DFT results

[PBEsol at r²SCAN's lattice] monoclinic ZrO2 (P2_1/c), carbon–hafnium defect pair (C_O–Hf_Zr), charge +4, at a 3-fold site of O, C1 symmetry, local vibrational mode: the 3rd highest of 3 (remark: its lab check passed, but had no case like this; the structure may be metastable in r2SCAN; may lie within the host's longitudinal optical band): vibrational frequency in the harmonic approximation = 824 cm⁻¹
[TASK] Zn on Al's site near the interface of amorphous Al2O3 on amorphous InGaZnO4, 0.0 Å into the amorphous InGaZnO4 from interface 1, at a site bonded to 5 O (remark: one site in one model; a metastable level in HSE06; the glass itself may hold the carrier; involves a charge at which the stack's own anions bond to each other; the same calculation in HSE06 missed its lab check): (+1/0) charge transition level above the VBM of amorphous InGaZnO4 = 0.37 eV
[ωB97M-V//ωB97X-D3(BJ)] gas-phase ion-pair formation e⁻ + Co(MeCp)(chd) → Co(chd)⁺ + MeCp⁻ + e⁻, chd: 1,3-cyclohexadiene (remark: not checked against measurements): thermodynamic threshold (T = 0 K) = 8.10 eV
[rev-vdW-DF2//r²SCAN+rVV10] clean Ge(001)-2x1, Si top layer, reaction BH3(g) → BH2* + H* (dissociative adsorption) at the two atoms of one dimer (bare Si and bare Si), A = 2.56 nm² per surface cell (remark: r2SCAN+rVV10 missed its lab check on barriers; a higher saddle may lie on the way; the saddle covers only a later part of the step; the saddle covers only part of the step): activation energy for the back reaction = 0.03 eV
[RPBE on rescaled r²SCAN geometries] ZrSi2 (Cmcm), chlorine interstitial (Cl_i), Cl kicks out one Si and occupies its site, Cl2 partial pressure of 1 bar, neglecting compound formation (remark: not checked against measurements): log₁₀ ceq (dissolved Cl atoms per host atom, T = 100 °C) = -60.1, log₁₀ ceq (dissolved Cl atoms per host atom, T = 400 °C) = -35.2, log₁₀ ceq (dissolved Cl atoms per host atom, T = 800 °C) = -23.6
[DFT (PBEsol)] (La,Ta)-codoped HfO2 in the non-polar Pbcn phase, with La on 6.25% and Ta on 6.25% of cation sites, in-plane lattice fixed to the polar phase's (001) plane at -2% biaxial strain, most stable orientation of this phase, one Hf28La2Ta2O64 special quasirandom structure (remark: not checked against measurements): shortest pseudocubic lattice parameter = 4.955 Å, intermediate pseudocubic lattice constant = 5.146 Å, longest pseudocubic lattice parameter = 5.674 Å
[HISS] beta-Si3N4 (P6_3/m), hydrogen–hydrogen defect pair (H_i–H_i), net spin moment: 0 μB for charge +2, 1 μB for charge +1 (remark: one charge is never the lowest (negative U); the pair isn't bound at some charges; one vibration describes it poorly; from an extrapolated curve; such values missed their lab check): Huang–Rhys factor S for relaxation in charge state +1 from the geometry of charge state +2 = 28
[hybrid DFT (HSE06)] α-quartz SiO2, carbon–nitrogen defect pair (C_O–N_O), lowest-energy configuration for each charge state (remark: depends on the cell's size; not checked against measurements): relaxation volume in charge state 0 = -24.9 Å³
[rev-vdW-DF2] pristine (100) face of MgO, ordered monolayer of the carboxylic acid C11H5F17O2 (R-COOH → RCOO* + H*, R = 1H,1H,2H,2H-perfluorodecyl, H* on a surface anion), Γ = 3.25 molecules nm⁻², 2/cell (remark: this kind of calculation missed its lab check; such tilts were far too large): mean tilt angle θ of the tails relative to the surface normal = 32.5 deg
[LAK on r²SCAN geometries] amorphous In-Zn-O with In:Zn = 5:1, O atom (bonded to 4 In; 2.45 Å from the defect) at interstitial H (charge +1; as a hydroxyl; nearest metals In at 2.5 Å, In at 2.6 Å, In at 2.7 Å, In at 2.8 Å and In at 3.2 Å) (remark: such values missed their lab check; a learned potential made the glass; the sign means little, as η is near 1): ¹⁷O NMR quadrupolar coupling parameter C_Q = 1.63 MHz
[RPBE] 4-atom Pd cluster on the Ag(111) surface, lowest-energy structure found, unreacted with the surface (remark: the same calculation in r2SCAN+rVV10 missed its lab check; rests on an intact structure that is metastable against reacting with the surface): −E_form per atom of the adsorbed cluster, relative to isolated adatoms (positive = stable) = 0.35 eV, detachment energy of one atom to an isolated adatom = 0.55 eV, average energy per atom needed to remove all atoms of the cluster from the surface to vacuum as free atoms = 2.42 eV, fragmentation energy into adsorbed clusters of 2 and 2 atoms = 0.78 eV
[optB88-vdW on rev-vdW-DF2 geometries] adsorbate-free wurtzite-structure ZnO(10-10), ordered monolayer of the sulfonic acid C10H5F17O3S (R-SO3H → RSO3* + H*, R = 1H,1H,2H,2H-perfluorodecyl, H* on a surface anion), Γ = 2.98 molecules nm⁻², 1/cell (remark: not checked against measurements): reaction energy per molecule relative to the uncoated surface and gas-phase molecules (negative = favorable) = -4.06 eV
[DFT (r2SCAN)] amorphous In-Ga oxide (In:Ga = 1:2), In atom (bonded to 6 O; to 5 O without the defect; 3.23 Å from the defect) at an O vacancy (charge +2; the missing O was bonded to 3 Ga; nearest metals Ga at 2.0 Å, Ga at 2.1 Å, Ga at 2.2 Å, In at 3.2 Å and Ga at 3.7 Å) (remark: such values missed their lab check, which had only other elements; a learned potential made the glass; includes a lasting rearrangement of the glass; the sign means little, as η is near 1): ¹¹⁵In quadrupolar coupling constant C_Q = -302 MHz, EFG asymmetry parameter η = 0.97
[PBE0-D3(BJ)/SMD//B3LYP-D4] wet-etch step in which H3PO4 in water breaks the Mo-O bond of the MoO3 cluster model MoO2(OH)-OMoO2OH, 1 further explicit water, etchant at 1 mol/L, an alternative to the lowest path found, a path on which the metal first binds the new group (remark: this method missed its lab check; the metal has fewer neighbors than in many solids, so may react far more easily than its film; the metal may hold too few waters; ωB97M-V's barriers on metals are below measured ones; forms with a further bridge, which can be much lower, were left out): ΔG‡ at 25 °C (maximum rise in G from the reactants or any prior minimum) = 24.0 kJ/mol
[DFT (r2SCAN)] hexagonal GaN, iron–nitrogen defect pair (Fe_Ga–N_i), lowest-energy configuration for each charge state (remark: not checked against measurements): relaxation volume in charge state 0 = 10.4 Å³, dE_f/dε for biaxial strain in the (001) plane, tension positive, q = 0 = -92 meV/%, lowest slope of formation energy vs. tensile strain among defect orientations, uniaxial stress along [100], charge 0 = -47 meV/%, dE_f/dε for uniaxial stress ∥ [100] (ε > 0 in tension, q = 0, max. over orientations) = 1 meV/%
[PBEsol ΔSCF on HSE06 geometries] La-doped HfO2/SiO2 on Si(001), Si atom (bonded to 2 O at 1.63 to 1.65 Å and 2 Si at 2.36 to 2.38 Å; bonded to the added O; 0.4 Å into the Si from the Si/SiO2 interface at the channel's lower face) at a Si dangling bond (backed by two Si and one O) with added OH (charge 0; 0.7 Å into the amorphous SiO2 from the Si/SiO2 interface at the channel's lower face) in a stack (remark: atoms' shifts narrowly missed their lab check; one small model of the interface; the frozen core made Si's shifts 12% too large in test molecules): Si 2p core-level shift relative to the mean binding energy inside defect-free Si = 1.44 eV, initial-state (IS) core-level shift ΔEIS of Si 2p, with the mean binding energy inside the defect-free silicon taken as zero = 0.73 eV, ΔBE(Si 2p), final-state term, w.r.t. mean line inside defect-free Si = 0.71 eV
[RPBE ΔSCF on r²SCAN+rVV10 geometries] bare TiN(100), Si atom (bonded to 3 H and Cl, and to N of the surface) of intact adsorbed SiH3Cl, coverage 0.86 per nm² (remark: its lab check passed, but had no case like this; at best metastable, as a reacted form is lower): Si 2p3/2 binding energy (referenced to the Fermi level, calibrated to one measured line) = 101.93 eV
[DFT (r2SCAN)] N occupying the oxygen site in underdense a-InGaZnO4 (ρ = 4.75 g cm⁻³), Fermi level at the conduction band edge, reference states ½N2 and ½O2, oxygen site with original nearest neighbors Ga (1.84 Å) and In (2.04, 2.11 Å) (remark: a learned potential made the glass; not checked against measurements, and a related check on crystals missed; one site in one model): formation energy of the defect in the +1 charge state = 5.26 eV
[ωB97M-V//r²SCAN+rVV10] bare monoclinic HfO2(001), etch step *HfBr + HBr(g) → *HfBr-Br + H (on 1 O), where Br is shared with Hf (HBr splitting its H-Br bond; once the site has reacted with 1 HBr), 1.06 nm² cell (remark: not checked against measurements; the surface is metastable, as it has a lower form): adsorption energy of the reactant in the initial state, negative when bound = -0.55 eV, reaction energy relative to the separated reactants = -1.27 eV
[rev-vdW-DF2] reaction HfCp2(NH)Cl* → HfCp2Cl* + NH* on Hf/N-terminated HfN(100) (remark: this method missed its lab check; a lower path, on which other bonds change too, may exist; the barrier may be too low, as DFT didn't follow the whole path; the barrier may be far too high, as the path may not begin at the reactant's lowest pose): ETS − EIS, with the adsorbed reactant as initial state = 2.09 eV
[ωB97M-V//ωB97X-D3(BJ)] gas-phase dissociation YCp2H → YCpH + Cp (remark: not checked against measurements): bond dissociation energy at 0 K = 4.70 eV
[DFT (r2SCAN)] beta-Ga2O3 (C2/m), palladium-for-gallium substitution (Pd_Ga), 6-coordinate Ga site, mean Ga–O bond length 2.00 Å, spin-only moments 0 μB (charge +1) and 1 μB (charge 0) (remark: such values missed their lab check): reorganisation energy λ for q = +1, starting at the q = 0 equilibrium geometry = 1.06 eV, Huang–Rhys factor S for relaxation in charge state +1 from the geometry of charge state 0 = 20, 1D effective phonon energy ħΩ, charge +1, +1/0 CCD = 48 meV, reorganisation energy λ for q = 0, starting at the q = +1 equilibrium geometry = 1.09 eV, Huang–Rhys factor S for relaxation in charge state 0 from the geometry of charge state +1 = 23, 1D effective phonon energy ħΩ, charge 0, +1/0 CCD = 42 meV
[rev-vdW-DF2] Zr substituting for one Mo atom at a depth of 1.2 Å in Si-terminated hexagonal MoSi2(10-11) (remark: this method missed its lab check on pure metals): E_sub (Zr replacing Mo, solid Zr and Mo as references) = -0.49 eV, ΔE_seg (this site minus the equivalent site at 4.6 Å depth) = -0.59 eV
[ωB97M-V/C-PCM//B3LYP-D4] oxidation by aqueous ClO⁻ of the Si-Si bond at a (100)-like Si(OH)F-Si edge site of the H-terminated Si10 cage model of silicon, stepwise oxidation mechanism, 3 additional explicit waters, etchant concentration 1 mol/L (remark: this method missed its lab check; no saddle was found, so a constrained structure stands in for it): Gibbs free energy of the first transition state (Si-O bond formation) relative to the separated reactants at 25 °C = 22.8 kJ/mol
[HISS] 4H-SiC, scandium–carbon defect pair (Sc_Si–C_i), quasi-cubic (k) Si site, total magnetic moment 1 μB for q = 0 and 0 μB for q = -1, metastable configuration for q = -1 (remark: such values missed their lab check): spectral width of the emission at T = 0 K (e⁻ capture, initial q = 0) = 0.48 eV, emission linewidth at 0 K for hole capture by the -1 charge state = 0.50 eV
[DFT (r2SCAN)] amorphous Mo2C with one Mo atom replaced by Ta, mean across local environments, one per site (remark: a learned potential made the glass): net atomic charge of Ta from Bader analysis = 1.09 e, Bader atomic volume of Ta = 13.7 Å³, local moment on the Ta atom = 0 μB, nearest-neighbour distance from Ta = 2.20 Å
[ωB97M-V/SMD//B3LYP-D4] aqueous-phase Ge–Ge cleavage reaction of Ge(GeH3)(OH)2-GeH3 (a cluster model for Ge) with F⁻, no further explicit waters, etchant at 1 mol/L, associative path (remark: this method missed its lab check; with so few waters the separated reactants lie too high, so the etchant seems too reactive): G(reactant complex) − G(separated reactants) at 25 °C = -21.9 kJ/mol, Gibbs free energy of the first transition state (Ge-F bond formation) relative to the separated reactants at 25 °C = -9.6 kJ/mol, ΔG for forming the first intermediate, an adduct, from the separate reactants at 25 °C = -25.4 kJ/mol, ΔG‡ of TS2 (Ge–Ge scission, 25 °C) measured from the separated reactants = 20.8 kJ/mol, G(INT2) − G(separated reactants) at 25 °C (bond broken, new group on the center) = 15.3 kJ/mol, G_rel of the 3rd TS (H transfer, T = 25 °C, zero at separated reactants) = 46.4 kJ/mol
[LDA on r²SCAN+rVV10 geometries] unsupported (010) thin film of brookite-phase TiO2 with 6 cation layers, planes indexed using lattice constants 9.2, 5.4, 5.1 Å, after adsorption of 5 H2O on each face of the 47 Å² cell (remark: not checked against measurements; these methods wrongly put other TiO2 phases below rutile): total energy referenced to the bulk P42/mnm rutile phase and isolated H2O molecules (T = 0 K) = -301.8 meV per cation, bulk transformation energy from rutile (P42/mnm) to the polymorph from which the slab was cut = -31.7 meV per cation
[RPBE//rev-vdW-DF2] reaction PtF6* + Zn* → PtF5* + ZnF* on the Pt(111) surface (remark: this method puts whole depositions too far uphill): ΔE of reaction with adsorbates at infinite separation = -1.40 eV
[r²SCAN+rVV10] wurtzite ZnO alloyed with Co at 4.17% of the cation sites, unstressed, disorder represented by a single Zn46Co2O48 quasirandom cell: mean atomic charge of Zn from Bader analysis = 1.29 e, mean atomic charge of Co from Bader analysis = 1.28 e, mean atomic charge of O from Bader analysis = -1.29 e
[rev-vdW-DF2] elementary step MoF6* → MoF5* + F* on O-covered Mo(321) with 10.8 preadsorbed O atoms per nm², in-plane cell area 1.11 nm² (remark: this method missed its lab check on clean surfaces' barriers; the layer rearranges into a higher form than its reference, and a lower one may exist; it may split as it lands; further bonds break past the saddle): ETS − EIS, with the adsorbed reactant as initial state = 0.26 eV
[PBE0-D3(BJ)//ωB97X-D3(BJ)] the gas-phase dissociative ionization e⁻ + S(OtBu)2 → S(OtBu)⁺ (as loosely held pieces) + OtBu + 2 e⁻ (remark: not checked against measurements): thermodynamic threshold (T = 0 K) = 10.43 eV